First-principles data

r2SCAN+rVV10 run on lone cobalt atom on ruthenium (0001) carrying 25% of a monolayer of oxygen (remark: functionals disagree on its spin; the slab's magnetism may be an artefact; the added element's arrangement is assumed) finished: nearest-neighbor Ru distance at the saddle point of the minimum-barrier hop = 2.41 angstrom, adatom z coordinate at the saddle point of the easiest hop, with the clean surface's topmost atom at z = 0 = 0.88 angstrom, Bader charge at the saddle point for the most favorable hop = 0.37 e, abs(ms) of the adatom from Hirshfeld partitioning, saddle point of the lowest-barrier hop = 2.18 μB
rev-vdW-DF2 run on Na_1 on clean RuAl(110) finished: nearest-neighbor Ru distance at the saddle point of the minimum-barrier hop = 2.75 angstrom, adatom z coordinate at the saddle point of the easiest hop, with the clean surface's topmost atom at z = 0 = 2.66 angstrom, Bader charge at the saddle point for the most favorable hop = 0.76 e, abs(ms) of the adatom from Hirshfeld partitioning, saddle point of the lowest-barrier hop = 0.00 μB